DFT results

Formula, Case, Functional, Remark, "Number of the slab's bonds left broken between the atoms that remain, after relaxing", "Newly formed bond count in the slab among the atoms that remain, after relaxation"
p(2×1)-O/Mo(110) with O at 0.5 ML in 3-fold hollow sites, "one impact of a neutral 50 eV Ar atom, incident at 75° from the normal, on a line that passes 1.74 Å from O 1.1 Å above the top and 1.92 Å from O 1.1 Å above the top, slab at 0 K", r2SCAN molecular dynamics, "not checked against measurements; one trajectory, not a mean", 2, 2